Calculated properties

crystal, system, theory, remark, result
CO adsorbed on the fluorinated wurtzite ZnO(10-10) surface with a surface F density of 11.9 nm⁻², "coverage 0.75 per nm², intact", r2SCAN+rVV10, "the surface is metastable, as it has a lower form; a bond of the surface opens", "adsorbate charge state from Bader charge analysis (net charge, electron gain negative) 0.13 e; adsorbate-induced shift of the vacuum level -0.31 eV"
Si(nPr)(OMe)3 adsorbed on amorphous Si3N4 with 4.3 NH2 and 4.3 NH per nm², "coverage 0.43 per nm², intact", r2SCAN+rVV10, "one small patch, and a learned potential made the glass; the surface is metastable, as it has a lower form", "adsorbate charge state from Bader charge analysis (net charge, electron gain negative) -0.01 e; adsorbate-induced shift of the vacuum level -0.07 eV"
Hf(MeCp)2Me(OMe) adsorbed on bare Co(0001), "coverage 0.68 per nm², intact", r2SCAN+rVV10, "at best metastable, as a reacted form is lower in r2SCAN+rVV10", "adsorbate charge state from Bader charge analysis (net charge, electron gain negative) 0.11 e; ΔΦ -1.68 eV; adsorbate magnetic moment, Hirshfeld spin analysis, magnitude 0.09 μ_B"
CNH2 on tetragonal MoSi2(112) with Si termination, -, rev-vdW-DF2, -, "sum of net atomic Bader charges over the adsorbate -1.37 e; work-function difference between the surface with and without the adsorbate, one adsorbate per 1.24 nm² -0.40 eV; highest harmonic vibrational frequency of the adsorbate 3509 cm⁻¹"
"WCl5 on mono-F-terminated Si(100)-(2×1), both dimer atoms carrying one F each", "coverage 0.85 per nm², intact", r2SCAN+rVV10, -, "adsorbate charge state from Bader charge analysis (net charge, electron gain negative) 0.04 e; adsorbate-induced shift of the vacuum level -0.45 eV; adsorbate magnetic moment, Hirshfeld spin analysis, magnitude 0.97 μ_B"
"acetic acid adsorbed on chlorinated monoclinic HfO2(-111), with 2.3 terminal Cl and 6.9 bridging Cl per nm²", "coverage 0.76 per nm², intact", r2SCAN+rVV10, -, "adsorbate charge state from Bader charge analysis (net charge, electron gain negative) 0.03 e; adsorbate-induced shift of the vacuum level -0.76 eV"
Al(acac) adsorbed on Rh(211), acac: acetylacetonate, rev-vdW-DF2, -, "sum of net atomic Bader charges over the adsorbate 0.85 e; work-function difference between the surface with and without the adsorbate, one adsorbate per 1.07 nm² -0.79 eV; highest harmonic vibrational frequency of the adsorbate 3063 cm⁻¹"
"H2Se adsorbed on bare NiSi(010), in the setting Pnma, whose b is the shortest axis", "coverage 0.89 per nm², intact", r2SCAN+rVV10, "the thin slab distorts; the surface is metastable, as it has a lower form; at best metastable, as a reacted form is lower in r2SCAN+rVV10", "adsorbate charge state from Bader charge analysis (net charge, electron gain negative) 0.10 e; ΔΦ -0.45 eV"
adsorbed TaCl5 on an unsupported MoS2 monolayer, "coverage 0.72 per nm², intact", r2SCAN+rVV10, -, "adsorbate charge state from Bader charge analysis (net charge, electron gain negative) -0.02 e; adsorbate-induced shift of the vacuum level -0.16 eV"
SiH(NMe2)3 adsorbed on bare Ru(0001), "coverage 0.99 per nm², intact", r2SCAN+rVV10, "at best metastable, as a reacted form is lower in r2SCAN+rVV10", "adsorbate charge state from Bader charge analysis (net charge, electron gain negative) 0.00 e; ΔΦ -2.00 eV"
SiH2Cl adsorbed on the CH2CHCH2-precovered Si-terminated CoSi2(111) surface (6.3 CH2CHCH2/nm²), 1.12 nm² cell, rev-vdW-DF2, "the surface itself rearranges; the layer rearranges into a higher form than its reference, and a lower one may exist; the search may have missed a lower arrangement of the layer", sum of net atomic Bader charges over the adsorbate -0.37 e; Δφ on adsorption 0.14 eV; highest harmonic vibrational frequency of the adsorbate 2181 cm⁻¹
H2O2 on hydroxylated monoclinic ZrO2(-111) with 4.5 bridging OH per nm², "coverage 0.75 per nm², intact", r2SCAN+rVV10, "at best metastable, as a reacted form is lower in r2SCAN+rVV10; a bond of the surface opens", "adsorbate charge state from Bader charge analysis (net charge, electron gain negative) -0.05 e; adsorbate-induced shift of the vacuum level 0.34 eV"
"CCN on Ni-terminated δ-Ni2Si(100), axes b < a < c", -, rev-vdW-DF2, -, "sum of net atomic Bader charges over the adsorbate -1.21 e; work-function difference between the surface with and without the adsorbate, one adsorbate per 1.05 nm² 0.48 eV; highest harmonic vibrational frequency of the adsorbate 1886 cm⁻¹"
CHC(ads) on O-precovered Mo(110) with an O areal density of 6.2 × 10^14 cm⁻², 1.12 nm² cell, rev-vdW-DF2, -, sum of net atomic Bader charges over the adsorbate -1.18 e; Δφ on adsorption -0.07 eV; highest harmonic vibrational frequency of the adsorbate 2983 cm⁻¹
RuCpEt(CO)2 adsorbed on amorphous SiO2 with 2.1 OSiMe3 and 2.1 OH per nm², "coverage 0.69 per nm², intact", r2SCAN+rVV10, "one small patch, and a learned potential made the glass; the surface is metastable, as it has a lower form", "adsorbate charge state from Bader charge analysis (net charge, electron gain negative) -0.01 e; adsorbate-induced shift of the vacuum level 0.06 eV"
CHNH adsorbed on Al-terminated Al3Ta(110), -, rev-vdW-DF2, -, "sum of net atomic Bader charges over the adsorbate -0.93 e; work-function difference between the surface with and without the adsorbate, one adsorbate per 1.4 nm² -0.33 eV; highest harmonic vibrational frequency of the adsorbate 3310 cm⁻¹"
WCp2H2 adsorbed on bare Cu(111), "coverage 1.14 per nm², intact", r2SCAN+rVV10, -, "adsorbate charge state from Bader charge analysis (net charge, electron gain negative) 0.09 e; ΔΦ -2.20 eV"
CH3CNHCH2 adsorbed on Ir(111), -, rev-vdW-DF2, -, "sum of net atomic Bader charges over the adsorbate 0.06 e; work-function difference between the surface with and without the adsorbate, one adsorbate per 1.03 nm² -1.36 eV; highest harmonic vibrational frequency of the adsorbate 3356 cm⁻¹"
TiF2 adsorbed on Si/Ti-terminated Ti5Si3(0001), -, rev-vdW-DF2, the program warned about an electronic state, "sum of net atomic Bader charges over the adsorbate -0.17 e; work-function difference between the surface with and without the adsorbate, one adsorbate per 1.44 nm² -0.08 eV; highest harmonic vibrational frequency of the adsorbate 469 cm⁻¹"
W(CH3NCH2) on tetragonal WSi2(112) with Si termination, -, rev-vdW-DF2, -, "sum of net atomic Bader charges over the adsorbate -0.44 e; work-function difference between the surface with and without the adsorbate, one adsorbate per 1.24 nm² -0.58 eV; highest harmonic vibrational frequency of the adsorbate 2978 cm⁻¹"
"TiCp2Me2 adsorbed on hydroxylated α-Al2O3(0001), with 15.3 bridging OH per nm²", "coverage 0.73 per nm², intact", r2SCAN+rVV10, -, "adsorbate charge state from Bader charge analysis (net charge, electron gain negative) 0.00 e; adsorbate-induced shift of the vacuum level 0.12 eV"
CHCHC* on the N-terminated ε-TaN(10-11) surface, -, rev-vdW-DF2, -, "sum of net atomic Bader charges over the adsorbate -1.22 e; work-function difference between the surface with and without the adsorbate, one adsorbate per 1.12 nm² 0.13 eV; highest harmonic vibrational frequency of the adsorbate 3013 cm⁻¹"
trisilylamine adsorbed on bare C54-TiSi2(001), "coverage 0.64 per nm², intact", r2SCAN+rVV10, "the thin slab distorts; the surface is metastable, as it has a lower form; at best metastable, as a reacted form is lower in r2SCAN+rVV10; a bond of the surface opens", "adsorbate charge state from Bader charge analysis (net charge, electron gain negative) -0.75 e; ΔΦ 0.07 eV"
EtOH adsorbed on bare monoclinic WO3(001), "coverage 0.92 per nm², intact", r2SCAN+rVV10, -, "adsorbate charge state from Bader charge analysis (net charge, electron gain negative) 0.08 e; adsorbate-induced shift of the vacuum level -0.74 eV"
"Ir(CH2CCH2)(CO)3/IrSi(011), Si-terminated, axes b < a < c", -, rev-vdW-DF2, -, "sum of net atomic Bader charges over the adsorbate -1.67 e; work-function difference between the surface with and without the adsorbate, one adsorbate per 1.57 nm² 0.13 eV; highest harmonic vibrational frequency of the adsorbate 3038 cm⁻¹"
SiOC(CH3)(CHC(CH3)(O)) adsorbed on Ru/Si-terminated CsCl-type RuSi(110), -, rev-vdW-DF2, -, "sum of net atomic Bader charges over the adsorbate 0.28 e; work-function difference between the surface with and without the adsorbate, one adsorbate per 0.97 nm² -1.51 eV; highest harmonic vibrational frequency of the adsorbate 3099 cm⁻¹"
adsorbed CH2C(C)CHCHC on Sc–Si-terminated ScSi(010) (lattice constants ordered c < a < b), -, rev-vdW-DF2, -, "sum of net atomic Bader charges over the adsorbate -3.40 e; work-function difference between the surface with and without the adsorbate, one adsorbate per 1.16 nm² 0.47 eV; highest harmonic vibrational frequency of the adsorbate 3107 cm⁻¹"
SiHF adsorbed on Co/Si-terminated CoSi(100), -, rev-vdW-DF2, -, "sum of net atomic Bader charges over the adsorbate 0.12 e; work-function difference between the surface with and without the adsorbate, one adsorbate per 1.17 nm² 0.13 eV; highest harmonic vibrational frequency of the adsorbate 1652 cm⁻¹"
cyclo[CH2CHCHCHCH2CHCHCH] adsorbed on Al-terminated θ-CuAl2(001), -, rev-vdW-DF2, -, "sum of net atomic Bader charges over the adsorbate -1.65 e; work-function difference between the surface with and without the adsorbate, one adsorbate per 1.46 nm² -0.50 eV; highest harmonic vibrational frequency of the adsorbate 3016 cm⁻¹"
CCHCHC on Ni(111), -, rev-vdW-DF2, -, "sum of net atomic Bader charges over the adsorbate -0.84 e; work-function difference between the surface with and without the adsorbate, one adsorbate per 0.85 nm² -0.52 eV; highest harmonic vibrational frequency of the adsorbate 3063 cm⁻¹"
Ni(CH3CH(CH2)CH3)(tmeda)Cl adsorbed on Al/Ni-terminated NiAl(110), tmeda: tetramethylethylenediamine, rev-vdW-DF2, -, "sum of net atomic Bader charges over the adsorbate -0.09 e; work-function difference between the surface with and without the adsorbate, one adsorbate per 1.64 nm² -1.51 eV; highest harmonic vibrational frequency of the adsorbate 3063 cm⁻¹"
CH2 surface species on a RuAl(100) slab with aluminum termination, -, rev-vdW-DF2, -, "sum of net atomic Bader charges over the adsorbate -1.41 e; work-function difference between the surface with and without the adsorbate, one adsorbate per 1.07 nm² 0.41 eV; highest harmonic vibrational frequency of the adsorbate 2957 cm⁻¹"